Computed values

| Crystal | Symmetry | Case | Method | Remark | Result |
|---|---|---|---|---|---|
| amorphous InGaZnO4 (cooled at 3 K/ps) | - | O atom (bonded to 1 In, 1 Ga and 2 Zn; to 1 Ga and 2 Zn without the defect; 3.94 Å from the defect) at an O vacancy (charge 0; the missing O was bonded to 3 Ga; nearest metals Ga at 1.7 Å, Ga at 1.9 Å, Ga at 2.4 Å, Ga at 2.8 Å and Zn at 3.3 Å) | LAK on r²SCAN geometries | such values missed their lab check; a learned potential made the glass; the sign means little, as η is near 1 | C_Q (e²qQ/h) of ¹⁷O 1.98 MHz |
| Mo(110) surface, no adsorbates or surface termination groups | - | reaction NMe2* → MeN=CH2* + H* (ligand's decomposition on a metal; following HNMe2 → NMe2* + H), 1.12 nm² cell | RPBE//r²SCAN+rVV10 | not checked against measurements | reaction energy, E(products) − E(reactants) -0.28 eV; best-site reaction energy to the product, among the sites sampled -0.68 eV |
| polar orthorhombic (Pca21) Hf0.5Zr0.5O2 with Ti on 12.5% of the cation sites | - | (001) film at 0% biaxial strain, one quasi-random Hf14Zr14Ti4O64 cell | r2SCAN | not checked against measurements | unit-cell parameter a 5.266 angstrom; b-axis lattice parameter 5.009 angstrom; c-axis lattice parameter 5.055 angstrom |
| loss of one H atom from adsorbed CH3NHCHCH2 to the Co/Si-terminated CoSi(100) surface, leaving CH3NHCHCH* and H* | - | - | optB88-vdW//rev-vdW-DF2 | not checked against measurements | reaction energy E_rxn, non-interacting separate adsorbates 0.52 eV |
| the reaction Al(CH3)2Br* → Al(CH3)Br* + CH3* on Al/Sc-terminated Al3Sc(111) | - | - | rev-vdW-DF2 | - | transition-state Al–C bond length for the bond being broken 2.37 angstrom; magnitude of the imaginary frequency at the transition state in the rigid-slab approximation 148 cm-1; Bader charge on the adsorbate in the transition state (net) -1.02 e; zero-point energy correction to the forward activation energy -0.03 eV |
| monoclinic (P21/c) ZrO2 with Sc on 3.12% of the cation sites and Cl on 1.56% of the anion sites | - | stress-free, one quasi-random Zr31ScO63Cl cell | r²SCAN+rVV10 | - | mean static k value at fixed strain 20.2; smallest principal component of the clamped static dielectric tensor 16.5; intermediate principal static dielectric constant (strain-clamped) 21.2; largest principal static dielectric constant at fixed strain 22.8 |
| gaseous W(CO)2 | - | name: dicarbonyltungsten | r²SCAN-D4//ωB97X-D3(BJ) | not checked against measurements; a ground state's spin is unsure | adiabatic ionisation potential (AIP) 7.50 eV |
| beta-silicon nitride | P6_3/m | complex formed by an aluminum-on-silicon substitution and oxygen in an interstitial position (Al_Si–O_i), in its lowest form at each charge | HSE06 | the supercell may bias an open shell's anisotropy; not checked against measurements | change in charged-state formation energy at EF = VBM, q = +1, hydrostatic ΔV/V = -1.5% 179 meV; change in charged-state formation energy at EF = VBM, q = +1, hydrostatic ΔV/V = +1.5% -180 meV; change in defect formation energy at +2% biaxial strain in the (001) plane for charge state +1, with the Fermi level at the VBM -483 meV; strain-induced shift in formation energy for the lowest-energy defect orientation, uniaxial stress along [100], -1% strain, q = +1, EF = E_VBM 64 meV; strain-induced shift in formation energy for the lowest-energy defect orientation, uniaxial stress along [100], +1% strain, q = +1, EF = E_VBM -69 meV |
| La-doped polar orthorhombic ZrO2 (Pca2₁) with La on 6.25% of cation sites and charge-compensating vacancies on 1.56% of O sites | - | stress-free, one quasi-random Zr30La2O63 cell | r²SCAN+rVV10 | - | mean Z* of La 4.31 e; mean Z* of Zr 5.35 e; mean Z* of O -2.68 e |
| R-stacked bilayer WSe2 sliding from the AbA BcB to the AbA CaC configuration | - | at -1% biaxial strain, sites lettered from the bottom, anions in capitals | r²SCAN+rVV10 | not checked against measurements | fixed lattice constant (a = (1 + ε)a_monolayer at the applied strain ε) 3.270 angstrom; change in the electrostatic potential rise from the vacuum below to the vacuum above 87.4 mV; half the magnitude of the change in 2D out-of-plane polarization on switching 0.387 pC/m; layer-layer binding energy 21.53 meV/Å²; interlayer slip barrier 13.75 meV per unit cell; energy barrier per unit area for interlayer sliding 1.485 meV/Å² |
| missing oxygen atom in amorphous In-Zn oxide with an In-to-Zn atomic ratio of 1:5 | - | - | HSE06 | a learned potential made the glass; not checked against measurements | standard deviation over samples of the long-range migration barrier from the deepest site, charge +2 0.25 eV |
| gamma-indium monoselenide | R3m | sulfur-on-selenium substitution (S_Se), on the 3a site with 3 In neighbours at a mean 2.65 Å | DD-RSH-CAM | - | sole stable charge state 0.00 e |
| atomic O adsorbed on Ru(0001) precovered with 0.6 cymene per nm² | - | 1.59 nm² cell, cymene: p-cymene | RPBE//rev-vdW-DF2 | the same calculation in rev-vdW-DF2 missed its lab check on clean surfaces; the clean surface's cell may differ in width | E_ads − E_ads(clean surface), positive if weaker -0.06 eV |
| splitting of surface-bound Zn(C2H5) into one zinc adatom and adsorbed C2H5 on the (111) face of copper | - | - | rev-vdW-DF2 | - | transition-state Zn–C bond length for the bond being broken 2.39 angstrom; magnitude of the imaginary frequency at the transition state in the rigid-slab approximation 99 cm-1; Bader charge on the adsorbate in the transition state (net) 0.02 e; zero-point energy correction to the forward activation energy -0.05 eV |
| hexagonal Ti2AlC | P6_3/mmc | oxygen in an interstitial position (O_i), most stable site, O next to 3 Al and 2 Ti, O taken from H2O with release of H2 | r²SCAN+rVV10 on rescaled r²SCAN geometries | not checked against measurements | E_sol (no ZPE) -1.68 eV; energy of solution corrected for zero-point vibrations using r2SCAN frequencies -1.91 eV |
| clean (100) surface of TiN | - | reaction Mo(PhEt)2 → Mo(PhEt)* + PhEt* (Mo(PhEt)2 = bis(ethylbenzene)molybdenum) at a full inhibitor layer of aniline (bound by aniline → C6H6N* + ½ H2; 4.5 per nm²), 1.78 nm² cell, gas at 10 Pa | transition-state theory on rev-vdW-DF2//r²SCAN+rVV10 | not checked against measurements; a surface atom is drawn up, over an unknown barrier; from a constrained structure, not a true saddle; its electronic state is in doubt; with estimated vibrations | log10 of the rate constant from the adsorbed state in s⁻¹ at 250 °C -40.2 |
| the gas-phase dissociative ionization e⁻ + MoOCl(OH) → MoCl(OH) + O⁺ + 2 e⁻ | - | - | r²SCAN-D4//ωB97X-D3(BJ) | not checked against measurements | thermochemical threshold at 0 K 20.50 eV |
| amorphous Al2O3 with 7.2 OH per nm² | - | reaction O-H* + Hf(NEtMe)4 → O-Hf(NEtMe)3* + HNEtMe (Hf(NEtMe)4 = tetrakis(ethylmethylamido)hafnium), 2.22 nm² cell, gas at 10 Pa | transition-state theory on optB88-vdW//r²SCAN+rVV10 | r2SCAN+rVV10 missed its lab check on sticking probabilities; an upper limit; no saddle was found; one patch of a glass that a learned potential made; the slab has a lower form; with estimated vibrations | base-10 logarithm of the reactive sticking coefficient, 250 °C 0.0 |
| amorphous SiO2 with 4.1 OH per nm² | - | tetrakis(dimethylamido)hafnium adsorbed on a full inhibitor layer of 1,2,4-triazole (bound by triazole + OH* → C2H2N3* + H2O; 3.4 per nm²), 1.45 nm² cell | transition-state theory on ωB97M-V//r²SCAN+rVV10 | not checked against measurements; one patch of a glass that a learned potential made; the slab has a lower form; with estimated vibrations | Arrhenius E_des for intact molecular desorption at 250 °C 1.12 eV; log10 of the molecular desorption rate constant in s⁻¹ at 150 °C 8.5; log10 of the molecular desorption rate constant in s⁻¹ at 250 °C 11.0; log10 of the molecular desorption rate constant in s⁻¹ at 350 °C 12.8 |
| Ti2Ni-type Hf2Co | - | r2SCAN structure | r²SCAN+SOC | - | ρλ at constant λ 26.3 ×10⁻¹⁶ Ω m² |
| the reaction SiOH* → OH* + Si* on Ru/Si-terminated CsCl-type RuSi(110) | - | - | harmonic transition-state theory on RPBE//rev-vdW-DF2 | no saddle was found on the path | lg(k_fwd/s⁻¹) at 200 °C -2.6; lg(k_fwd/s⁻¹) at 300 °C 0.2; lg(k_fwd/s⁻¹) at 400 °C 2.1; 300 °C reverse rate constant per site at unit coverages, log10(k/s⁻¹) 9.9 |
| gas-phase reaction SiCl3(hfac) → SiCl3 + hfac | - | hfac: hexafluoroacetylacetonato | ωB97M(2)//PBE0-D3(BJ) | not checked against measurements | BDE at 298 K 417.2 kJ mol⁻¹ |
| aqueous Si–N hydrolysis of the Si(OH)3-NHSi(OH)3 cluster model of SiN_x with water as the attacking species | - | 3 further explicit waters, in pure water, associative path | ωB97M-V/SMD//B3LYP-D4 | this method missed its lab check; ωB97M-V's Si-N barriers are far below those from measured etch rates | gas-phase ΔEel part of the activation Gibbs energy at 25 °C -4.8 kJ mol⁻¹; continuum solvation term of the activation Gibbs energy ΔG‡ at 25 °C 11.6 kJ mol⁻¹; ΔZPVE term in ΔG‡ (25 °C) 12.5 kJ mol⁻¹; thermal enthalpy component of the free energy barrier at 25 °C -8.9 kJ mol⁻¹; −TΔS contribution to ΔG‡ at 25 °C 63.8 kJ mol⁻¹ |
| Si0.5Ge0.5(100)-(2×1), with one H on each dimer atom | - | surface Ge atom (bonded to H and 2 Si, and to F of the adsorbate; level with the adsorbate-free surface's top heavy atom) beside reacted XeF2 (split into Xe (with no bond to the surface), F (on Si) and F (on Ge)), coverage 0.82 per nm² | r²SCAN on r²SCAN+rVV10 geometries | one random arrangement of the alloy; other products may be lower | net Bader charge of the germanium atom in the ground state 0.68 e; net Bader charge of the core-ionized germanium atom, core-hole charge included 0.34 e |
| gaseous SiI | - | name: iodosilylidyne radical | binary-encounter-Bethe (BEB) theory on Hartree-Fock orbitals with an ωB97M-V threshold | not checked against measurements | total cross section for ionization by electron impact at 8 eV 0.206 Å²; total cross section for ionization by electron impact at 10 eV 0.683 Å²; total cross section for ionization by electron impact at 12 eV 1.80 Å²; total cross section for ionization by electron impact at 15 eV 3.73 Å²; total cross section for ionization by electron impact at 20 eV 6.16 Å²; total cross section for ionization by electron impact at 30 eV 8.62 Å² |
| gaseous C2Cl4⁺ | - | doublet, cation of: tetrachloroethylene | ωB97X-D3(BJ) | - | E_ZPE 0.443 eV; lowest normal-mode frequency (harmonic) 65 cm-1; highest ν_harm 1425 cm-1 |
| neutral Cl atom interacting with a neutral Hf atom in vacuum | - | lowest electronic state found, classical scattering by the repulsive part of the potential, Cl striking Hf at rest, by laboratory energy | scalar-relativistic r²SCAN | not checked against measurements | elastic stopping cross section at 120 eV 137 eV Å²; elastic stopping cross section at 360 eV 252 eV Å²; elastic stopping cross section at 1199 eV 444 eV Å²; elastic stopping cross section at 3596 eV 688 eV Å² |
| missing oxygen atom in amorphous Ga-Zn oxide with an Ga-to-Zn atomic ratio of 1:1 | - | 162-atom sample no. 4 | HSE06 + transition-state theory with r²SCAN prefactors | a learned potential made the glass; not checked against measurements; corrected for the glass's own relaxation | log10 D_eff [cm²/s] (T = 100 °C, EF = CBM, trapping at q = 0) -28.8; log10 D_eff [cm²/s] (T = 200 °C, EF = CBM, trapping at q = 0) -22.8; log10 D_eff [cm²/s] (T = 300 °C, EF = CBM, trapping at q = 0) -18.8; log10 D_eff [cm²/s] (T = 400 °C, EF = CBM, trapping at q = 0) -16.1 |
| Si2H6(ads) on Si-terminated t-MoSi2(112) (O precoverage = 7.3 nm⁻²) | - | 1.24 nm² cell | rev-vdW-DF2 | the surface itself rearranges; the layer rearranges into a lower form than its reference; may include a further rebuilding of the surface | largest Si-H bond length inside the adsorbate 1.55 angstrom; internal Si-Si bond length of the adsorbate 2.35 angstrom |
| ion-pair production in the gas phase (e + In(SH)2 → In(SH)⁺ + SH⁻ + e) | - | - | PBE0-D3(BJ)//ωB97X-D3(BJ) | not checked against measurements | thermochemical threshold at 0 K 7.73 eV |
| substrate-free ZrO2 film 5 cation layers thick, cut parallel to the (201) plane of the antipolar Pbca crystal | - | indexed on a 10.1 × 5.3 × 5.1 Å cell, bare | LDA on r²SCAN+rVV10 geometries | not checked against measurements | energy of the uncleaved crystal above the bulk monoclinic phase (space group P21/c) 26.4 meV per cation |
| complex-formation equilibrium Al(C2O4)(H2O)4⁺ + C2O4²⁻ = Al(C2O4)2(H2O)2⁻ + 2 H2O in aqueous medium | - | ligand, in any protonation state: oxalate | DLPNO-CCSD(T)/CBS//B3LYP-D4 plus ωB97M-V/SMD solvation with no outer waters | the same calculation in ωB97M-V/SMD missed its lab check; the method's mean absolute error on like measurements is 9.5 log units | lg K for complex formation at 25 °C 21.1 |